Calculated properties

| Crystal | Symmetry | Method | Result |
|---|---|---|---|
| barium calcium selenide Ba4CaSe5 | R-3m | r2SCAN+rVV10 | root-mean-square displacement of barium along the c axis at 298 K 0.101 Å; root-mean-square displacement of barium perpendicular to the c axis at 298 K 0.098 Å; root-mean-square displacement of calcium along the c axis at 298 K 0.102 Å; root-mean-square displacement of calcium perpendicular to the c axis at 298 K 0.111 Å; root-mean-square displacement of selenium along the c axis at 298 K 0.103 Å; root-mean-square displacement of selenium perpendicular to the c axis at 298 K 0.102 Å |
| cesium dysprosium zinc telluride CsDyZnTe3 | Cmcm | r2SCAN+rVV10 | root-mean-square displacement of cesium atoms along a at 298 K 0.144 Å; Cs rms displacement from equilibrium along b, ⟨u_b²⟩^(1/2), at 298 K 0.142 Å; root-mean-square displacement of cesium along the c axis at 298 K 0.184 Å; root-mean-square displacement of dysprosium atoms along a at 298 K 0.102 Å; Dy rms displacement from equilibrium along b, ⟨u_b²⟩^(1/2), at 298 K 0.133 Å; root-mean-square displacement of dysprosium along the c axis at 298 K 0.105 Å |
| silver magnesium fluoride Ag2Mg3F8 | C2/m | r2SCAN | root-mean-square displacement of fluorine atoms along a at 298 K 0.124 Å; F rms displacement from equilibrium along b, ⟨u_b²⟩^(1/2), at 298 K 0.115 Å; root-mean-square displacement of fluorine along the c axis at 298 K 0.117 Å |
| calcium rhodium oxide CaRh2O4 | Pnma | r2SCAN | root-mean-square displacement of calcium atoms along a at 298 K 0.073 Å; Ca rms displacement from equilibrium along b, ⟨u_b²⟩^(1/2), at 298 K 0.066 Å; root-mean-square displacement of calcium along the c axis at 298 K 0.074 Å; root-mean-square displacement of rhodium atoms along a at 298 K 0.052 Å; Rh rms displacement from equilibrium along b, ⟨u_b²⟩^(1/2), at 298 K 0.047 Å; root-mean-square displacement of rhodium along the c axis at 298 K 0.050 Å |